Tricarbonyl(1,3-cyclohexadiene)ruthenium adsorbed on a full inhibitor layer of (dimethylamino)trimethylsilane (bound by SiMe3(NMe2) + H* → SiC3H9* + C2H7N; 2.8 per nm²) on amorphous SiO2 with 4.1 OH per nm² (1.45 nm² cell) was studied in r2SCAN+rVV10 (remark: one patch of a glass that a learned potential made; the slab has a lower form), where its nearest-neighbour distance from the molecule's O to surface Si equals 3.41 Å, its precursor Ru height above the top non-hydrogen atom of the undisturbed layer equals 1.2 Å and its net Bader charge of the adsorbed molecule equals -0.02 e.